{"compound": "calcium fluoride (CaF2)", "space_group": "Fm-3m", "system": "interstitial Co atom", "method": "DFT-HSE06", "shortest Co–F separation, defect charge +3 [Å]": 1.92, "shortest Co–F separation, defect charge +2 [Å]": 2.16, "shortest Co–F separation, defect charge +1 [Å]": 2.23, "shortest Co–F separation, defect charge 0 [Å]": 2.43, "shortest Co–F separation, defect charge -1 [Å]": 2.02, "shortest Co–Ca separation, defect charge -3 [Å]": 2.58}